## rhombohedral Sr$_{3}$CaCoO$_{6}$ in R$\bar{3}$c
r2SCAN+U results
computed direct-gap volume deformation potential a$_{V}$: 2.75 eV
relative change in magnetic moment per unit volumetric strain, (dM/M)/(dV/V): 1.49
bulk modulus (K): 113 GPa

## Rh4Ge3Si in Pm
r2SCAN results
elastic constant C$_{11}$: 359 GPa
elastic constant C$_{12}$: 138 GPa
elastic constant C$_{13}$: 138 GPa
elastic constant C$_{22}$: 168 GPa
elastic constant C$_{23}$: 167 GPa
elastic constant C$_{33}$: 293 GPa